| Crystal | Case | Theory | Remark | Result |
|---|---|---|---|---|
| AsH₃ adsorbed on the clean, buckled-dimer Ge(100)-p(2×2) surface | adsorbed without dissociation, 0.78/nm² | r²SCAN+rVV10 | at best metastable, as a reacted form is lower in r2SCAN+rVV10 | Q_Bader(adsorbate), net 0.19 e; vacuum energy level shift on adsorption -0.60 eV |
| adsorbed CH₂CN on Mo(110) | - | rev-vdW-DF2 | - | adsorbate net charge from Bader charge analysis -1.43 e; change in work function due to adsorption of one adsorbate per 1.12 nm² -0.15 eV; highest adsorbate normal-mode frequency (harmonic approximation) 3058 cm^-1 |
| Ir(ads) on Ir(211) (F precoverage: 5.5 atoms per nm²) | cell cross-section 1.09 nm^2 | rev-vdW-DF2 | an adsorbed state may be short-lived | adsorbate net charge from Bader charge analysis 0.41 e; work-function difference between the surface with and without the adsorbate -0.27 eV; highest adsorbate normal-mode frequency (harmonic approximation) 165 cm^-1 |
| adsorbed CH₃N(CH₂)CH₃ on W(110) | - | rev-vdW-DF2 | - | adsorbate net charge from Bader charge analysis -0.46 e; change in work function due to adsorption of one adsorbate per 1.14 nm² -0.99 eV; highest adsorbate normal-mode frequency (harmonic approximation) 3030 cm^-1 |
| CoCp(CO)2 adsorbed on amorphous Al2O3 with 7.2 OH per nm² | adsorbed without dissociation, 0.90/nm² | r²SCAN+rVV10 | one small patch, and a learned potential made the glass; the surface is metastable, as it has a lower form | Q_Bader(adsorbate), net 0.03 e; vacuum energy level shift on adsorption -0.59 eV |
| adsorbed CH₂NH₂ on Ru(101̄5) | - | rev-vdW-DF2 | - | adsorbate net charge from Bader charge analysis -0.09 e; change in work function due to adsorption of one adsorbate per 1.35 nm² -0.54 eV; highest adsorbate normal-mode frequency (harmonic approximation) 3402 cm^-1 |
| XeF₂ precursor or gas species adsorbed on hydroxylated anatase TiO₂(001), terminal OH site density 4.7/nm² | adsorbed without dissociation, 0.78/nm² | r²SCAN+rVV10 | the real surface's reconstruction is left out; at best metastable, as a reacted form is lower in r2SCAN+rVV10 | Q_Bader(adsorbate), net 0.01 e; vacuum energy level shift on adsorption -0.25 eV |
| surface-bound AlHI on aluminum-terminated Al₃Ti(110) | - | rev-vdW-DF2 | - | adsorbate net charge from Bader charge analysis -0.72 e; change in work function due to adsorption of one adsorbate per 1.4 nm² 0.30 eV; highest adsorbate normal-mode frequency (harmonic approximation) 1231 cm^-1 |
| adsorbed CH₂C(CH)O on Rh(111) | - | rev-vdW-DF2 | - | adsorbate net charge from Bader charge analysis -0.57 e; change in work function due to adsorption of one adsorbate per 1.01 nm² -0.31 eV; highest adsorbate normal-mode frequency (harmonic approximation) 3108 cm^-1 |
| CHF3 adsorbed on fluorinated wurtzite ZnO(10-10), with 11.9 F per nm² | coverage 0.75 per nm², intact | r²SCAN+rVV10 | the surface is metastable, as it has a lower form | Q_Bader(adsorbate), net -0.01 e; vacuum energy level shift on adsorption -0.31 eV |
| ZnCl adsorbed on Cu(111) | - | rev-vdW-DF2 | - | adsorbate net charge from Bader charge analysis 0.02 e; change in work function due to adsorption of one adsorbate per 0.9 nm² 0.93 eV; highest adsorbate normal-mode frequency (harmonic approximation) 402 cm^-1 |
| hexafluoroacetylacetone (enol) adsorbed on fluorinated monoclinic HfO2(-111), with 18.3 F per nm² | adsorbed without dissociation, 0.76/nm² | r²SCAN+rVV10 | the surface is metastable, as it has a lower form; a bond of the surface opens | Q_Bader(adsorbate), net 0.07 e; vacuum energy level shift on adsorption -0.57 eV |
| MoONCl2 adsorbed on Mo/N-terminated β-Mo2N(001) | - | rev-vdW-DF2 | - | adsorbate net charge from Bader charge analysis -1.69 e; change in work function due to adsorption of one adsorbate per 1.08 nm² 0.70 eV; highest adsorbate normal-mode frequency (harmonic approximation) 772 cm^-1 |
| adsorbed CCHCHCHC on Co(0001) | - | rev-vdW-DF2 | - | adsorbate net charge from Bader charge analysis -0.92 e; change in work function due to adsorption of one adsorbate per 0.85 nm² -0.66 eV; highest adsorbate normal-mode frequency (harmonic approximation) 3080 cm^-1 |
| SiCl₂N(CH₃)₂ adsorbed on δ-Ni₂Si(100) (b < a < c setting) with Ni termination | - | rev-vdW-DF2 | - | adsorbate net charge from Bader charge analysis 0.02 e; change in work function due to adsorption of one adsorbate per 1.05 nm² -0.22 eV; highest adsorbate normal-mode frequency (harmonic approximation) 3010 cm^-1 |
| adsorbed NiO(CH₂CHCH₂) on Ni(111) | - | rev-vdW-DF2 | - | adsorbate net charge from Bader charge analysis -0.89 e; change in work function due to adsorption of one adsorbate per 0.85 nm² -0.84 eV; highest adsorbate normal-mode frequency (harmonic approximation) 3079 cm^-1 |
| Hf(NMe2)4 adsorbed on bare TiN(111), ending in Ti | coverage 0.68 per nm², intact | r²SCAN+rVV10 | the slab's magnetism is unchecked; the slab's magnetism is probably much exaggerated; at best metastable, as a reacted form is lower in r2SCAN+rVV10 | Q_Bader(adsorbate), net -1.14 e; ΔΦ_ads -1.34 eV; magnitude of the net Hirshfeld spin moment on the adsorbate 0.77 μ_B |
| SiH₃SiH on Si-terminated tetragonal WSi₂(112) | - | rev-vdW-DF2 | - | adsorbate net charge from Bader charge analysis 0.17 e; change in work function due to adsorption of one adsorbate per 1.24 nm² -0.02 eV; highest adsorbate normal-mode frequency (harmonic approximation) 2152 cm^-1 |
| CH₃CH(CH₃)NH adsorbed on the Ni/Si-terminated NiSi(111) surface | - | rev-vdW-DF2 | - | adsorbate net charge from Bader charge analysis -0.64 e; change in work function due to adsorption of one adsorbate per 1.16 nm² -0.66 eV; highest adsorbate normal-mode frequency (harmonic approximation) 3337 cm^-1 |
| HfCl4 adsorbed on β-Si3N4(0001) with 6.0 F and 6.0 NH per nm² | coverage 0.67 per nm², intact | r²SCAN+rVV10 | - | Q_Bader(adsorbate), net 0.02 e; vacuum energy level shift on adsorption 0.45 eV |
| c-C(CCH)CCHCHCH on CoAl(110) with mixed Al/Co termination | - | rev-vdW-DF2 | - | adsorbate net charge from Bader charge analysis -1.97 e; change in work function due to adsorption of one adsorbate per 0.91 nm² -0.47 eV; highest adsorbate normal-mode frequency (harmonic approximation) 3125 cm^-1 |
| aniline adsorbed on amorphous SiO2 with 4.1 F per nm² | adsorbed without dissociation, 0.69/nm² | r²SCAN+rVV10 | one small patch, and a learned potential made the glass; the surface is metastable, as it has a lower form | Q_Bader(adsorbate), net 0.04 e; vacuum energy level shift on adsorption -0.22 eV |
| atomic N on free-standing single-layer WS₂ | coverage of 0.72 × 10¹⁴ cm⁻² | r²SCAN+rVV10 | at best metastable, as a reacted form is lower in r2SCAN+rVV10 | Q_Bader(adsorbate), net -1.09 e; vacuum energy level shift on adsorption 0.00 eV; magnitude of the net Hirshfeld spin moment on the adsorbate 0.51 μ_B |
| surface-bound SiClI₂ on silicon-terminated NiSi₂(111) | - | rev-vdW-DF2 | - | adsorbate net charge from Bader charge analysis -0.22 e; change in work function due to adsorption of one adsorbate per 1.15 nm² 0.14 eV; highest adsorbate normal-mode frequency (harmonic approximation) 498 cm^-1 |